First-principles data

## Sc6Zn2CO (space group Fm-3m)
PBEsol results
remark: doubtful: the cell and its end members may not have kept one structure
enthalpy of mixing ΔH_mix from the Pm-3m end members Sc3ZnO and Sc3ZnC: -32.82 meV per atom